A Ti_Zn[0] center in Ti2Rh9Zn (space group P4/mmm) (48-atom cell) was studied in r²SCAN, where its avg. 1NN radial relaxation around the defect (+ outward, − inward) equals 0.003 Å and its maximum displacement of a host atom from its unrelaxed position equals 0.043 Å.
Within r²SCAN, a V_O[0] center (site 11 of 11) in barium pentatitanate (space group P2_1/c) (68-atom cell) is found to have an avg. 1NN radial relaxation around the defect (+ outward, − inward) of 0.055 Å and a maximum displacement of a host atom from its unrelaxed position of 0.095 Å.
Within r²SCAN, a V_Cu[0] center (next to 8 Cu and 2 Ni) in LaNiCu11 (space group P-1) (26-atom cell) is found to have an avg. 1NN radial relaxation around the defect (+ outward, − inward) of -0.029 Å and a maximum displacement of a host atom from its unrelaxed position of 0.141 Å.
Within r²SCAN, a neutral Al vacancy (site 2 of 5) in Al4As3Sb (space group Amm2) (48-atom cell) is found to have an avg. 1NN radial relaxation around the defect (+ outward, − inward) of -0.271 Å and a maximum displacement of a host atom from its unrelaxed position of 0.490 Å.
Within r²SCAN, a neutral Zn-on-Te antisite in Y6ZnTe2 (space group P-62m) (27-atom cell) is found to have an avg. 1NN radial relaxation around the defect (+ outward, − inward) of -0.059 Å and a maximum displacement of a host atom from its unrelaxed position of 0.167 Å.
Within r²SCAN, a V_P[0] center (site 7 of 7) in Ga8P7As (space group Cm) (32-atom cell) is found to have an avg. 1NN radial relaxation around the defect (+ outward, − inward) of -0.156 Å and a maximum displacement of a host atom from its unrelaxed position of 0.625 Å.
Within r²SCAN, a neutral Zr vacancy (site 1 of 4) in Zr7CN6 (space group C2/m) (42-atom cell) is found to have an avg. 1NN radial relaxation around the defect (+ outward, − inward) of 0.122 Å and a maximum displacement of a host atom from its unrelaxed position of 0.135 Å.
A Pt_Nb[0] center in NbRu2Pt (space group P4/mmm) (32-atom cell) was studied in r²SCAN, where its avg. 1NN radial relaxation around the defect (+ outward, − inward) equals -0.014 Å and its maximum displacement of a host atom from its unrelaxed position equals 0.042 Å.
Within r²SCAN, a V_Nb[0] center (site 2 of 2) in HfTa3Nb2N6 (space group P3m1) (48-atom cell) is found to have an avg. 1NN radial relaxation around the defect (+ outward, − inward) of 0.044 Å and a maximum displacement of a host atom from its unrelaxed position of 0.083 Å.
Within r²SCAN, an Au_Ir[0] center in Ir2AuZn3 (space group Cmmm) (24-atom cell) (remark: doubtful: the result may have an error that comes from the set-up or the analysis) is found to have an avg. 1NN radial relaxation around the defect (+ outward, − inward) of 0.024 Å.
Within r²SCAN, a V_Sc[0] center (6-fold site) in CaMgSc4O8 (space group R3m) (28-atom cell) is found to have an avg. 1NN radial relaxation around the defect (+ outward, − inward) of 0.247 Å and a maximum displacement of a host atom from its unrelaxed position of 0.408 Å.
Within r²SCAN, an Ag_Al[0] center (next to 3 Ir) in IrAg2CuAl4 (space group P3m1) (32-atom cell) is found to have an avg. 1NN radial relaxation around the defect (+ outward, − inward) of 0.031 Å and a maximum displacement of a host atom from its unrelaxed position of 0.292 Å.
A V_Pt[0] center (4-fold site) in La2Pt3NiSi4 (space group P-4m2) (30-atom cell) was studied in r²SCAN, where its avg. 1NN radial relaxation around the defect (+ outward, − inward) equals 0.010 Å and its maximum displacement of a host atom from its unrelaxed position equals 0.132 Å.
Within r²SCAN, a Zr_Ti[0] center in ZrTi2PdO (space group I4/mcm) (30-atom cell) is found to have an avg. 1NN radial relaxation around the defect (+ outward, − inward) of 0.080 Å and a maximum displacement of a host atom from its unrelaxed position of 0.083 Å.
Within r2SCAN+D3(BJ), a Vac_Se[0] center (site 2 of 2) in vanadium(IV) selenide (space group P6_3/mmc) (36-atom cell) is found to have an avg. 1NN radial relaxation around the defect (+ outward, − inward) of 0.394 Å and a maximum displacement of a host atom from its unrelaxed position of 1.524 Å.
Within r²SCAN, a Mg_Ni[0] center in MgLaNi4 (space group F-43m) (24-atom cell) is found to have an avg. 1NN radial relaxation around the defect (+ outward, − inward) of 0.053 Å and a maximum displacement of a host atom from its unrelaxed position of 0.084 Å.
Within r²SCAN, a Ga_As[0] center (site 2 of 3) in Ga4Al2P3As3 (space group Pm) (24-atom cell) is found to have an avg. 1NN radial relaxation around the defect (+ outward, − inward) of 0.017 Å and a maximum displacement of a host atom from its unrelaxed position of 0.053 Å.
Within r²SCAN, a Co_Mg[0] center in MgCo6GaC2 (space group Fm-3m) (40-atom cell) is found to have an avg. 1NN radial relaxation around the defect (+ outward, − inward) of -0.096 Å and a maximum displacement of a host atom from its unrelaxed position of 0.096 Å.
Within r²SCAN, a B_Fe[0] center in Ti2FeRh5B2 (space group P4/mbm) (40-atom cell) is found to have an avg. 1NN radial relaxation around the defect (+ outward, − inward) of -0.141 Å and a maximum displacement of a host atom from its unrelaxed position of 0.162 Å.
A Pd_W[0] center in WPd2 (space group I4/mmm) (27-atom cell) was studied in r²SCAN, where its avg. 1NN radial relaxation around the defect (+ outward, − inward) equals 0.019 Å and its maximum displacement of a host atom from its unrelaxed position equals 0.042 Å.
Within r²SCAN, a neutral O vacancy (6-fold site) in Ba3LaSn2O9 (space group P-3m1) (30-atom cell) is found to have an avg. 1NN radial relaxation around the defect (+ outward, − inward) of 0.127 Å and a maximum displacement of a host atom from its unrelaxed position of 0.493 Å.
A V_O[0] center (site 2 of 3) in Ca3ZnO4 (space group Pmn2_1) (32-atom cell) was studied in HSE, where its avg. 1NN radial relaxation around the defect (+ outward, − inward) equals -0.028 Å and its maximum displacement of a host atom from its unrelaxed position equals 0.241 Å.
Within r²SCAN, a V_Ba[0] center in BaMg6Sn2 (space group P4/mmm) (36-atom cell) is found to have an avg. 1NN radial relaxation around the defect (+ outward, − inward) of -0.041 Å and a maximum displacement of a host atom from its unrelaxed position of 0.074 Å.
A neutral Pt vacancy in ZrPtIn (space group F-43m) (24-atom cell) was studied in r²SCAN, where its avg. 1NN radial relaxation around the defect (+ outward, − inward) equals 0.080 Å and its maximum displacement of a host atom from its unrelaxed position equals 0.176 Å.